{"compound": "Ni2GeSi", "space_group": "P21", "method": "DFT (LDA)", "lattice constant a [Å]": 4.546, "b-axis lattice constant [Å]": 4.491, "lattice constant c [Å]": 4.566, "ρ [g/cc]": 7.773, "mean nearest-neighbour (NN) spacing [Å]": 2.345, "angle between the a and c axes of the conventional cell [degrees]": 91.26}
{"compound": "Zr2Hf3N5", "space_group": "Immm", "method": "DFT-r2SCAN", "lattice constant a [Å]": 3.208, "b-axis lattice constant [Å]": 4.541, "lattice constant c [Å]": 16.09}
{"compound": "PbZnPd6", "space_group": "P4/mmm", "method": "DFT-r2SCAN", "lattice constant a [Å]": 5.675, "lattice constant c [Å]": 3.928}
{"compound": "WNbO4", "space_group": "P-6m2", "system": "substitutional Sb on the Nb site, 1 in 4", "method": "PBE+D3(BJ)", "lattice constant a [Å]": 2.896, "lattice constant c [Å]": 9.933, "average of the 6 shortest interatomic distances from the doping site [Å]": 2.089, "change in cell volume per atom [%]": 1.018}
{"compound": "Mo3ReS8", "space_group": "Pmm2", "system": "Cr substituting for Mo (site 3 of 3), 1 in 6", "method": "PBE+D3(BJ)", "remark": "doubtful", "lattice constant a [Å]": 3.116, "b-axis lattice constant [Å]": 12.03, "lattice constant c [Å]": 5.423, "average of the 6 shortest interatomic distances from the doping site [Å]": 2.318, "change in cell volume per atom [%]": -1.292}
{"compound": "Pt2Se3Te", "space_group": "P3m1", "system": "substitutional Fe on the Pt site (next to 3 Se and 3 Te), 12.5% Fe", "method": "rev-vdW-DF2", "lattice constant a [Å]": 3.638, "lattice constant c [Å]": 11.46, "average of the 6 shortest interatomic distances from the doping site [Å]": 2.494, "change in cell volume per atom [%]": -0.709}
{"compound": "W2ZnCdO8", "space_group": "P2", "system": "substitutional N on the O site (site 2 of 4), 6.25% N", "method": "DFT-PBE", "lattice constant a [Å]": 4.936, "b-axis lattice constant [Å]": 6.018, "lattice constant c [Å]": 5.057, "average of the 4 shortest interatomic distances from the doping site [Å]": 2.199, "change in cell volume per atom [%]": 1.343}
{"compound": "AlGa3N4", "space_group": "P3m1", "system": "substitutional O on the N site (site 3 of 4), 1 in 16", "method": "DFT-PBEsol", "lattice constant a [Å]": 3.174, "lattice constant c [Å]": 10.34, "average of the 4 shortest interatomic distances from the doping site [Å]": 2.007, "change in cell volume per atom [%]": 1.246}
{"compound": "H4FeO2Cl2", "space_group": "C2/m", "system": "substitutional N on the O site, 25% N", "method": "DFT-PBE", "lattice constant a [Å]": 7.949, "b-axis lattice constant [Å]": 8.678, "lattice constant c [Å]": 3.576, "average of the 2 shortest interatomic distances from the doping site [Å]": 1.022, "change in cell volume per atom [%]": 0.047}
{"compound": "triniobium octachloride (Nb3Cl8)", "space_group": "P-3m1", "method": "PBE+D3(BJ)", "lattice constant a [Å]": 6.715, "lattice constant c [Å]": 12.16, "ρ [g/cc]": 3.932, "mean nearest-neighbour (NN) spacing [Å]": 2.472, "average interlayer spacing [Å]": 6.080, "experiment": "a = 6.744, c = 12.268 Å (hexagonal), density = 3.87 g/cm³ (single crystal, X-ray density, Weissenberg X-ray diffraction)"}
{"compound": "cubic barium stannate", "space_group": "Pm-3m", "system": "substitutional Sr on the Ba site, 1 in 7", "method": "DFT-PBEsol", "lattice constant a [Å]": 4.125, "average of the 12 shortest interatomic distances from the doping site [Å]": 2.881, "change in cell volume per atom [%]": -0.733}
{"compound": "LiMg7", "space_group": "P-6m2", "system": "Cd substituting for Mg (site 3 of 3), under +0.5% of biaxial strain in the (0001) plane, 1 in 21", "method": "DFT-PBEsol", "lattice constant a [Å]": 6.373, "lattice constant c [Å]": 5.025, "average of the 12 shortest interatomic distances from the doping site [Å]": 3.135, "change in cell volume per atom [%]": -0.538}
{"compound": "Li2BrCl", "space_group": "Imma", "method": "DFT-PBEsol", "lattice constant a [Å]": 7.439, "b-axis lattice constant [Å]": 10.52, "lattice constant c [Å]": 7.435}
{"compound": "InAlPAs", "space_group": "R3m", "system": "under -1.5% of biaxial strain in the (0001) plane (on the ordered crystal's own axes)", "method": "DFT-PBEsol", "lattice constant a [Å]": 4.014, "lattice constant c [Å]": 20.27}
{"compound": "omeiite (OsAs2)", "space_group": "Pnnm", "system": "Mn substituting for Os, under +0.5% of biaxial strain in the (010) plane, 1 in 8", "method": "DFT-PBEsol", "lattice constant a [Å]": 5.455, "b-axis lattice constant [Å]": 6.165, "lattice constant c [Å]": 3.025, "average of the 6 shortest interatomic distances from the doping site [Å]": 2.425, "change in cell volume per atom [%]": -0.270}
{"compound": "MoW3S8", "space_group": "P-6m2", "system": "substitutional Sc on the Mo site, 1 in 4", "method": "r²SCAN+D3(BJ)", "lattice constant a [Å]": 3.193, "lattice constant c [Å]": 24.61, "average of the 6 shortest interatomic distances from the doping site [Å]": 2.477, "change in cell volume per atom [%]": 0.863}